DFT results

Formula	Symmetry	Case	Functional	Result
Ga<sub>5</sub>InTe<sub>6</sub>	No. 8	two-dimensional crystal, 1L nanosheet	PBE+D3(BJ)	energy of cleavage 0.32 J/m2
BaCuGaP2	I-4m2	(100) surface, 4.0 Å film	GGA-PBE	specific surface energy 0.58 J/m2
hexagonal gallium telluride	-	two-dimensional crystal, number of layers: 3	rev-vdW-DF2	EA 4.42 eV
yttrium hexaboride (YB<sub>6</sub>)	No. 221	neutral interstitial C, 28-atom simulation cell, Y-rich chemical potentials	SevenNet-0 (machine-learned potential)	energy of formation 1.19 eV
Ru<sub>2</sub>NbTi(110) slab	No. 123	slab thickness = 8.6 Å	AM05	vacuum work function 4.12 eV
Ta<sub>2</sub>Ti<sub>3</sub>Si<sub>3</sub>	No. 40	Al-for-Si substitution (site 3 of 3), substitution level 1/12	SevenNet-0 (machine-learned potential)	energy of substitution 1.07 eV
PtCoGeSi(100) slab	No. 31	slab thickness = 5.2 Å	GGA-PBE	electronic density of states near the Fermi level (within about 0.2 eV) 0.573 states/eV per atom
Be<sub>2</sub>SeS	No. 115	-	r²SCAN	orientationally averaged electronic relative permittivity ε<sub>r</sub>,∞ 5.268; direction-averaged n(0) 2.295; linear birefringence (e-ray index minus o-ray index) 0.000